First-principles data

ωB97X-D3(BJ) predicts that gaseous Zr(OMe)4(NCMe)⁺ (doublet, cation of: (acetonitrile)tetramethoxozirconium) has a max. bond angle O-Zr-O of 120 deg.